Within r2SCAN, Al₃CoCu (Cmcm) is found to have a mean atomic volume of 14.0 Å³ per atom.

H₆K₂RuSn (Fm3̄m) was studied in HSE06, where its calculated E_gap equals 1.18 eV.

Bi₉Cu₃Ni₁₀Sn₄Zr₁₀ (R3) was studied in r2SCAN, where its volumetric mass density equals 8.83 g/cm³, its energy above the lowest-energy combination of other phases equals 29 meV atom⁻¹ and its cohesive energy equals 4.60 eV per atom.

Within r2SCAN, the (1 1 0) facet of Cu₁₀Si₃ (P4̄3m) is found to have a WF of 4.79 eV.